Computed values

* amorphous Ta₂N with one Ta atom replaced by Ru, site-averaged: r2SCAN (remark: a learned potential made the glass) Bader effective charge of Ru, positive for electron loss -0.23 e, volume assigned to ruthenium by Bader partitioning of the charge density 16.8 Å^3, magnetic moment on Ru 0.0 μB, NN distance around Ru 2.09 Å
* AlN(101̄0) with every surface Al capped by one NH₂ and every surface N by one H, reaction N-AlMeCl* + H → N-AlCl(CH2)* + H2 (hydrogen abstraction by a radical; following N-H* + AlMe2Cl → N-AlMeCl* + CH4; the grafted Al is bonded to one N and one NH2 of the surface), in-plane supercell area of 0.93 nm²: HSE06-D3(BJ)//r2SCAN+rVV10 (remark: not checked against measurements) activation energy from the adsorbed state 0.28 eV, transition-state energy relative to the separated reactants 0.24 eV, reverse barrier from the adsorbed products 0.39 eV, effective barrier with desorption included (largest climb from any state to a later one along the reaction path) 0.28 eV
* monoclinic ZrO₂, N_O–Hᵢ, charge +1, spin 1/2, on the O site with 3 Zr at a mean 2.09 Å, about C1 symmetry, nucleus: Zr with 6 O at 2.10 to 2.22 Å, 1 N at 2.22 Å and 1 H at 2.38 Å, 2.22 Å from the atom with the most spin: PBEsol on HSE06 geometries (remark: this charge is never the stable one; the isotropic part is numerically unsure by about 3 MHz; the isotropic part lacks core polarization) ⁹¹Zr isotropic hyperfine coupling constant 4.75 MHz
* NH₂/NH-terminated amorphous Si₃N₄ (4.3 NH₂/nm², 4.3 NH/nm²), RuO4 adsorbed on a full inhibitor layer of butanoic acid (bound by nPrCOOH + NH2* → C4H7O2* + NH3; 4.3 per nm²), A = 1.16 nm² per cell: transition-state theory on optB88-vdW//r2SCAN+rVV10 (remark: not checked against measurements; one patch of a glass that a learned potential made; the slab has a lower form; with estimated vibrations) Arrhenius activation energy of molecular desorption at 250 °C 0.54 eV, decadic logarithm of the molecular desorption rate constant in s⁻¹ at 150 °C 9.0, decadic logarithm of the molecular desorption rate constant in s⁻¹ at 250 °C 10.2, decadic logarithm of the molecular desorption rate constant in s⁻¹ at 350 °C 11.1
* lanthanum- and aluminum-doped Pca2_1 ZrO₂ with the two dopants on 6.25% and 6.25% of the cation sites respectively and 3.12% of the O sites vacant for charge compensation, fully relaxed, single Zr₂₈La₂Al₂O₆₂ SQS: r2SCAN+rVV10 (remark: the polar phase is strongly distorted; linear only in small fields) εr^S (static, mean) 32.9, static dielectric constant along the long a axis at fixed strain 21.8, clamped static relative permittivity along b 30.6, static relative permittivity εr along the polar c-axis at constant strain 46.3
* one Li atom on a free-standing 1H-MoTe₂ sheet with an O impurity on one Te site of the upper surface: r2SCAN+rVV10 (remark: not checked against measurements) top-to-bottom penetration barrier (Eb) from the as-landed adsorbed state 2.78 eV, through-sheet diffusion barrier from below, starting at the landing site 2.13 eV
* a 4-atom Mn cluster on bare TiN(100), lowest form found, unreacted with the surface: PBEsol (remark: the same calculation in r2SCAN+rVV10 missed its lab check; a cluster changed between flat and heaped in this method) energy gain per atom on clustering of isolated adatoms (positive if clustering is favourable) 1.18 eV, detachment energy of one atom to an isolated adatom 2.42 eV, binding energy per atom relative to free atoms (positive = bound) 3.03 eV, fragmentation energy into adsorbed clusters of 2 and 2 atoms 2.18 eV
* the gas-phase reaction WF6 + Si(NH2)4 → W(NH2)F5 + SiF(NH2)3, second reactant: a molecular model of an amino group; surface modeled: silicon nitride: CCSD(T)//ωB97X-D3(BJ) (remark: not checked against measurements) ΔH of reaction at 298 K -57.2 kJ/mol
* amorphous Al₂O₃ with 7.2 OH per 100 Å² of surface, reaction O-H* + AlMe2(OiPr) → O-AlMe(OiPr)* + CH4 (AlMe2(OiPr) = isopropoxodimethylaluminium), A = 1.11 nm² per cell: optB88-vdW//r2SCAN+rVV10 (remark: not checked against measurements; one patch of a glass that a learned potential made; the slab has a lower form) adsorbed-product state energy with respect to the isolated reactants -3.34 eV, reaction energy from the separated reactants to the separated products -3.18 eV, gaseous product desorption energy 0.17 eV
* amorphous mixed oxide of indium, gallium and zinc in the atomic proportions 1:1:2, O atom (bonded to 1 Ga and 3 Zn; 3.92 Å from the defect) at an O vacancy holding two H (charge +2; as one H on metal and a hydroxyl; the missing O was bonded to 1 In, 1 Ga and 2 Zn; nearest metals In at 2.0 Å, Zn at 2.2 Å, Zn at 2.4 Å, Ga at 2.6 Å and Zn at 3.5 Å): r2SCAN (remark: not checked against measurements; a learned potential made the glass; includes a lasting rearrangement of the glass; without the cell's charged background, about 0.2 eV higher per unit of positive charge; with the core hole its sign may differ) O 1s binding energy shift without final-state effects, relative to the O average in the defect-free film -0.01 eV, initial-state oxygen 1s core-electron binding energy minus that of the same atom without the defect 0.15 eV
* gas-phase reaction Ga(NEt2) → GaH + EtN=CHMe: r2SCAN-D4//PBE0-D3(BJ) (remark: not checked against measurements; the saddle lies below the separated products) enthalpy of activation at 298 K (one step) 120.0 kJ/mol
* monoclinic (P21/c) Hf0.5Zr0.5O2, clamped to the polar phase's (001) plane at -3% biaxial strain, in its own lowest orientation, one quasi-random Hf16Zr16O64 cell: HSE06 on r2SCAN+rVV10 geometries (remark: not checked against measurements) relative energy (polar Pca2_1 film = 0) -54.0 meV per formula unit
* model native oxide of Cu: Cu₂O(100), bridging OH coverage 5.6 per nm², reaction HfCl4 → HfCl3* + Cl* (with one of the surface's OH pulled off it and onto the Hf), A = 1.43 nm² per cell: optB88-vdW//r2SCAN+rVV10 (remark: r2SCAN+rVV10 missed its lab check on barriers; a lower path may exist) activation barrier from the adsorbed state 0.56 eV, transition-state energy relative to the separated reactants -0.98 eV
* Mo(HN(CH3)2)(N(CH3)2)2N adsorbed on Mo/N-terminated β-Mo2N(001): optB88-vdW//rev-vdW-DF2 (remark: the same calculation in rev-vdW-DF2 missed its lab check) formation energy (reference phases: Mo(s), CH₄(g), NH₃(g), H₂(g)) 1.84 eV
* splitting of CH₃CH* into co-products CH₃* and CH* on the (211) face of rhodium: r2SCAN+rVV10//rev-vdW-DF2 (remark: not checked against measurements; the slab's lower magnetic state isn't used) reaction energy E_rxn, non-interacting separate adsorbates -0.57 eV
* isolated system of one neutral xenon atom and one neutral lanthanum atom, lowest-energy spin-unrestricted solution found: scalar-relativistic MP2 (remark: unlike r2SCAN's) twice the total spin projection (2S_z) at 0.8 Å 1, twice the total spin projection (2S_z) at 0.9 Å 1, twice the total spin projection (2S_z) at 1.5 Å 3, twice the total spin projection (2S_z) at 3 Å 1, twice the total spin projection (2S_z) at 3.25 Å 1, twice the total spin projection (2S_z) at 3.5 Å 1
* clean Mo(110), reaction AlMe* → Al* + Me* (further dissociation; following AlMe3 → AlMe2* + Me* and then AlMe2* → AlMe* + Me*; the grafted Al is bonded to four Mo of the surface), A = 1.12 nm² per surface cell: RPBE//r2SCAN+rVV10 (remark: not checked against measurements) activation energy Ea 1.06 eV
* gas-phase reaction Ir(EtCp)(CO)2 → Ir(EtCp)(CO) + CO: r2SCAN+rVV10//PBE0-D3(BJ) (remark: not checked against measurements; a ground state's spin is unsure) molar reaction enthalpy at 298 K 297.3 kJ/mol
* the aqueous cleavage of the P-O bond of PH(O)(OCH2CH3)-OCH2CH3 by acid hydrolysis with H3O⁺, 3 further explicit waters, etchant at 1 mol/L, associative path: ωB97M-V/C-PCM//B3LYP-D4 (remark: this method missed its lab check; probably too high, as the hydronium must stay beside the bond) ΔGRC relative to isolated reactants (T = 25 °C) 24.0 kJ/mol, ΔG_TS1 relative to the sum of the isolated reactants (P–O bond making, T = 25 °C) 116.1 kJ/mol, ΔG of the first intermediate (adduct) vs. separated reactants at 25 °C 99.3 kJ/mol, Gibbs free energy change from the isolated reactants to the second transition state (hydrogen transfer) at 25 °C 102.8 kJ/mol, relative free energy at 25 °C of the adduct formed as the second intermediate, with the sum of the isolated reactants set to zero 110.9 kJ/mol
* rutile SnO2 (P42/mnm), N on O's site, charge +1, spin 1, about Cs symmetry, nucleus: Sn with 5 O at 1.97 to 2.07 Å and 1 N at 2.14 Å, 2.14 Å from the atom with the most spin: HSE06 (remark: this charge is never the stable one; the isotropic part lacks core polarization) isotropic ¹¹⁹Sn hyperfine coupling constant A_iso 207 MHz, anisotropic ¹¹⁹Sn hyperfine coupling constant b (A∥ = a + 2b) 3.02 MHz
* wurtzite GaN (P6₃mc, no. 186), As_N–Hᵢ, charge +1, atom: Ga with 2 N at 1.85 Å, 1 H at 1.89 Å and 1 As at 2.27 Å, 1.9 Å from the defect: HSE06 ΔSCF on r2SCAN geometries (remark: such values missed their lab check, which had only other elements) Ga 2p BE shift vs. pristine crystal 1.23 eV
* beta-Ga2O3 (C2/m), vacancy of O next to a vacancy of O, on the O site with 3 Ga neighbours at a mean 1.91 Å and the O site with 4 Ga neighbours at a mean 2.01 Å, net spin 1 μB at charge +3 and 0 μB at charge +2, in a metastable form at charge +2: r2SCAN (remark: one charge is never the lowest (negative U); the pair isn't bound at some charges; such energies were too low in their lab check) vertical transition energy for radiative electron capture, initial charge state +3 0.90 eV
* gaseous Hf(NH2)(NMe2), name: amido(dimethylamido)hafnium: CCSD(T)//ωB97X-D3(BJ) (remark: not checked against measurements) vertical ionization energy 6.38 eV, adiabatic ionization energy (AIE) 6.21 eV
* gaseous CHFCl2, name: dichlorofluoromethane: ωB97M-V//ωB97X-D3(BJ) Cl 3p contribution to the orbital from which the electron is removed in vertical ionisation 99 %, rms radius of the orbital vacated by ionization without geometry relaxation 1.8 Å